DFT results

Ti₆ZnSn (P4/mmm, #123), 1/1 superlattice
functional: TPSS
remark: doubtful: it includes the strain energy of another functional's geometry
ΔHf: -0.2 eV per atom